At the r²SCAN level, AgGa2Sn (space group C2/c) shows a DOS at EF with SOC of 0.34 per eV per atom.
According to r²SCAN, Ti3CrIr12 (space group P4/mmm) has a DOS at EF with SOC of 0.63 per eV per atom and a cohesive energy including spin-orbit coupling of 6.52 eV/atom.
At the r2SCAN+rVV10 level, Ni2SnTe2 (space group P63/mmc) shows a DOS at EF with SOC of 0.62 per eV per atom.
At the r²SCAN level, MgAuZn4 (space group Cmcm) shows a DOS at EF with SOC of 0.29 per eV per atom.
According to r²SCAN, V5B2Sb (space group I4/mcm) has a DOS at EF with SOC of 0.41 per eV per atom.
At the r²SCAN level, LaPt2Zn (space group R-3m) shows a DOS at EF with SOC of 0.33 per eV per atom and a cohesive energy including spin-orbit coupling of 4.86 eV/atom.
At the r²SCAN level, Ti2AuIn (space group P4/mmm) shows a DOS at EF with SOC of 0.56 per eV per atom.
According to r²SCAN, ScMg3Ir8 (space group P3m1) has a DOS at EF with SOC of 0.67 per eV per atom and a cohesive energy including spin-orbit coupling of 5.50 eV/atom.